Computed values

| crystal | system | functional | remark | IIR per cell (E ⊥ surface) [km/mol] |
|---|---|---|---|---|
| amorphous SiO2 with 4.1 OH per nm² | band of the torsion of OH bonded to Si (one mode per cell) at the reacting site after the step O-H* + SiH3(NiPr2) → O-SiH3* + HNiPr2, 1.5 nm² cell | rev-vdW-DF2 | not checked against measurements; one small patch, and a learned potential made the glass; the product may have lower forms; less sure, as it couples to atoms that were held | 16 |